Simulation summary

| formula | symmetry | system | functional | remark | result |
|---|---|---|---|---|---|
| O₃* on Ir(211) at an EtCp precoverage of 1.6 nm⁻² | - | periodic surface cell of 1.82 square nanometres | rev-vdW-DF2 | this method missed its lab check on clean surfaces; includes a transfer of charge that depends on the cell, and is probably overstated; an adsorbed state may be short-lived; only a state on top of the layer, and a chemisorbed one may have been missed; it may split as it lands | adsorption energy (negative if bound) -0.89 eV |
| germanium-I | - | substitutional nickel (Ni_{Ge}), ground-state structure at each charge state q | HSE06 | the spin is unsure | relaxation volume (charge 0) -6.8 Å³; slope of the formation energy with tensile biaxial strain in the (001) plane (charge 0, minimum over orientations) 22 meV/%; slope of the formation energy with tensile biaxial strain in the (001) plane (charge 0, maximum over orientations) 76 meV/%; slope of the formation energy with tensile strain under uniaxial stress along [110] (charge 0, minimum over orientations) -4 meV/%; slope of the formation energy with tensile strain under uniaxial stress along [110] (charge 0, maximum over orientations) 78 meV/% |
| the reaction RuCl(CO)* → RuCl* + CO* on Al/Ru-terminated RuAl(110) | - | - | optB88-vdW//rev-vdW-DF2 | this method puts whole depositions too far uphill | reaction energy (each species adsorbed separately) -0.33 eV |
| dimerized Si₀.₅Ge₀.₅(100) (2×1) with one H adsorbed on every dimer atom | - | recoil ejection of SiH from the surface, kick 50° from the outward normal at a random open azimuth to the group SiH as a whole, which has 3 Si-Ge bonds to the surface and whose Si lies 1.47 Å below the highest atom, 1.22 nm² cell at 0 K | r2SCAN | Bader's method divides the host's own bonds unreliably | Bader charge of the kicked Si (before the kick) 0.91 e; mean Bader charge of the Ge bonded to it (before the kick) -0.13 e |
| SiH₃CH₃ adsorbed on (100)-oriented, Co/Si-terminated CoSi after prior adsorption of 8.5 Cl atoms per nm² | - | periodic surface cell of 1.17 square nanometres | optB88-vdW//rev-vdW-DF2 | the same calculation in rev-vdW-DF2 missed its lab check on clean surfaces; the surface itself rearranges; it may split as it lands; it binds differently on the clean surface | change in adsorption energy from the clean surface (positive if weaker) 0.74 eV |
| amorphous In-Ga-Zn oxide (In:Ga:Zn = 5:1:6) | - | In atom (bonded to 5 O; 3.84 Å from the defect) at an O vacancy holding one H (charge +1; as H on metal; the missing O was bonded to 4 Zn; nearest metals Zn at 1.9 Å, Zn at 1.9 Å, Zn at 1.9 Å, Zn at 2.2 Å and Ga at 3.4 Å) | HSE06 on r²SCAN geometries | such values missed their lab check, which had only other elements; a learned potential made the glass | quadrupole coupling C_Q of ¹¹⁵In -226 MHz |
| LuCu₂ | Imma, #74 | - | RPBE + Boltzmann transport | the same calculation in r2SCAN missed its lab check | phonon-limited resistivity at 295 K (along a) 11.6 μΩ cm; phonon-limited resistivity at 295 K (along b) 19.9 μΩ cm; phonon-limited resistivity at 295 K (along c) 22.7 μΩ cm; phonon-limited resistivity at 295 K (averaged over directions) 16.6 μΩ cm |
| Ti substituting for W at the coincidence interface of tetragonal WSi2(110) with N-terminated TiN(111) | - | most stable site, one solute atom per 0.71 nm², matched at 4:9 surface cells, rotated by 0.2°, TiN strained by 1.2% and 0.4% | r2SCAN | an idealized interface, with no sites tried inside the TiN | shortest Ti-N distance from the solute 1.98 Å; shortest Ti-Si distance from the solute 2.56 Å; Bader charge of the Ti solute 1.64 e; Hirshfeld magnetic moment of the Ti solute 0.00 μB; Voronoi volume of the Ti solute 13.0 Å³ |
| amorphous gallium-zinc oxide (1:2 Ga:Zn) | - | O atom (bonded to 2 Ga and 1 Zn; 3.58 Å from the defect) at interstitial H (charge +1; as a hydroxyl; nearest metals Zn at 2.3 Å, Zn at 2.4 Å, Ga at 2.6 Å, Zn at 2.7 Å and Zn at 3.1 Å) | LAK on r²SCAN geometries | such values missed their lab check; a learned potential made the glass; includes a lasting rearrangement of the glass | quadrupole coupling C_Q of ¹⁷O 3.58 MHz |
| initially bare Rh(100), after adsorbing 20.9 F per nm² | - | 1.15 nm² cell | r²SCAN+rVV10 | a rebuilt layer, which a real surface needn't reach; its electronic state is in doubt; r2SCAN+rVV10's magnetism here may be an artefact | number of broken back bonds in the cell 28 |
| the reaction BH2I* → BH2* + I* on Mo(111) | - | - | harmonic transition-state theory on optB88-vdW//rev-vdW-DF2 | the same calculation in rev-vdW-DF2 missed its lab check on barriers; no saddle was found on the path | log10 of the forward rate constant in s⁻¹ (200 °C) 12.9; log10 of the forward rate constant in s⁻¹ (300 °C) 13.0; log10 of the forward rate constant in s⁻¹ (400 °C) 13.1; log10 of the reaction probability per collision from the gas (300 °C) 0.0 |
| conversion of adsorbed Hf(NH)F and adsorbed hydrogen into adsorbed Hf(NH) and adsorbed HF on Hf/N-terminated HfN(100) | - | - | harmonic transition-state theory on optB88-vdW//rev-vdW-DF2 | the same calculation in rev-vdW-DF2 missed its lab check on barriers; freeing the products takes more than this barrier; the path's real top is probably higher; a lower minimum lies just before the saddle; only an estimate, as no saddle converged; a reactant or product has no intact minimum | log10 of the forward rate constant in s⁻¹ (200 °C, per site at unit coverages) -19.5; log10 of the forward rate constant in s⁻¹ (300 °C, per site at unit coverages) -13.7; log10 of the forward rate constant in s⁻¹ (400 °C, per site at unit coverages) -9.7 |
| monolayer α-In₂Se₃-type Ga₂S₂Se whose planes run S, Ga, Se, Ga, S from the bottom | - | in a form with sixfold metals and the middle anion centred (AbCaB), on its own relaxed lattice | r2SCAN | not checked against measurements | energy relative to the polar form 329.10 meV per 5-atom cell |
| amorphous In-Ga-Zn oxide (In:Ga:Zn = 2:1:3) | - | Ga atom (neighbours O at 1.80, 1.87 and 1.88 Å; H at 1.61 Å; nearest metal Zn at 2.88 Å; 1.61 Å from the defect) at interstitial H (charge -1; as H on metal; nearest metals Ga at 1.6 Å, In at 2.1 Å, In at 2.9 Å, Zn at 3.4 Å and Ga at 3.7 Å) | HSE06 on r²SCAN geometries | such values missed their lab check; a learned potential made the glass; usually not the lowest form at this charge; includes a lasting rearrangement of the glass | quadrupole coupling C_Q of ⁷¹Ga -9.9 MHz; field-gradient asymmetry η 0.62 |
| 2H-molybdenum(IV) selenide | P6₃/mmc, #194 | cobalt interstitial (Coᵢ) | HSE06 | a lower state may be missing; less sure for a partly filled d or f shell; a charge may not be stable; this method missed its lab check | transition level above valence band (+1/0) 1.10 eV; transition level below conduction band (+1/0) 0.31 eV; transition level above valence band (0/-1) 1.30 eV; transition level below conduction band (0/-1) 0.11 eV |
| aqueous hydrolysis of the Si-O bond joining Si(OH)₃ and OSi(CH₃)₃ in a silylated-oxide or low-k-film cluster model, with water as the only reagent | - | 3 additional explicit water molecules, pure water, associative mechanism | ωB97M-V/C-PCM//B3LYP-D4 | this method missed its lab check; the change with temperature is unreliable | log10 of the Eyring rate per bond in s⁻¹ (80 °C, in pure water) -4.7; log10 of the Eyring rate per bond in s⁻¹ (160 °C, in pure water) -3.4 |
| bare β-Si3N4(0001) | - | C atom (bonded to 3 H and C; C-C 1.51 Å) of intact adsorbed GaEt3, coverage 0.67 per nm² | HSE06 ΔSCF on r²SCAN+rVV10 geometries | its lab check passed, but had no case like this; the surface is metastable, as it has a lower form; partly dissociated, with a bond stretched by over 18%; at best metastable, as a reacted form is lower | core-level C 1s binding energy (from the vacuum level of the adsorbate-free surface, calibrated to one measured line) 291.30 eV |
| monoclinic ZrO2 | P21/c | Os on Zr's site, charge +1, spin 3/2, about C1 symmetry, nucleus: Zr with 7 O at 2.04 to 2.35 Å, 3.38 Å from the atom with the most spin | PBEsol on HSE06 geometries | not checked against measurements | quadrupole coupling eQVzz/h of ⁹¹Zr -29.6 MHz |
| α-Al2O3 | R-3c | Zn on Al's site next to interstitial H, net spin 0 μB at charge 0 and 1 μB at charge -1, in a metastable form at charge -1 | HSE06 | one charge is never the lowest (negative U); one vibration describes it poorly; from an extrapolated curve; such barriers missed their lab check, and real ones can be far lower | classical capture barrier from the configuration-coordinate curves (electron capture at charge 0) 0.83 eV; Marcus capture barrier (electron capture at charge 0) 0.57 eV |
| single Re atom on freestanding 1T-PtS₂ monolayer with one S vacancy in the top S layer | - | - | RPBE on r²SCAN+rVV10 geometries | the same calculation in r2SCAN+rVV10 missed its lab check; the saddle is unconfirmed | energy relative to the free atom (at the transition state for passing through) -0.54 eV |
| ordered Mg₀.₁₂₅Zn₀.₈₇₅Se | F4̄3m, #216 | titanium interstitial (Tiᵢ), atomically ordered alloy, each species in equilibrium with its pure elemental phase | r²SCAN with HSE06 band edges | a lower state may be missing; not checked against measurements | formation energy with Fermi level in mid gap 0.91 eV; most stable charge with Fermi level in mid gap 2 e |
| amorphous indium-gallium oxide (3:1 In:Ga) | - | In atom (bonded to 6 O at 2.09 to 2.37 Å), undefected host, quenched structure no. 6 | r2SCAN | such values missed their lab check, which had only other elements; a learned potential made the glass | quadrupole coupling C_Q of ¹¹⁵In 112 MHz; field-gradient asymmetry η 0.40 |
| PH₃/a-Ta₂O₅ with 4.7 surface OH groups per nm² | - | molecular adsorption, coverage 0.79 nm⁻² | r²SCAN+rVV10 | one small patch, and a learned potential made the glass; the surface is metastable, as it has a lower form | deformation energy of the surface 0.20 eV; deformation energy of the adsorbate 0.05 eV; interaction energy of the deformed adsorbate and surface -0.82 eV; nonlocal dispersion term of the adsorption energy -0.20 eV; zero-point energy change on adsorption 0.07 eV; highest harmonic wavenumber of the adsorbate 2453 cm-1 |
| reaction Ti(N(CH3)2)2Cl2* → Ti(N(CH3)2)2Cl* + Cl* on Al-terminated γ-TiAl(110) precovered with 3.7 N(CH3)2 per nm² | - | periodic surface cell of 1.37 square nanometres | RPBE//rev-vdW-DF2 | may include the slab's own magnetism; the program warned about an electronic state; the layer rearranges into a higher form than its reference, and a lower one may exist; the reactant is unbound in this method, so this means little | activation barrier from the adsorbed reactant 3.22 eV |